DFT results

V₇Rh(100) surface (I4/mmm, #139), 4.2 Å thick / r2SCAN meta-GGA / surface energy: 2.83 J/m²
BaSrSi(110) surface (F-43m, #216), 10.9 Å thick / r²SCAN+SOC (remark: doubtful: it includes the strain energy of another functional's geometry) / surface energy: 0.54 J/m²
BeTl₂GeTe₄(001) surface (I-42m, #121), 13.1 Å thick / PET-OMat-S (machine-learned potential) / surface energy: 0.38 J/m²
Fr₂TaOCl₅(100) surface (I4mm, #107), 7.1 Å thick / SOGGA (remark: doubtful: it includes the strain energy of another functional's geometry) / surface energy: 0.07 J/m²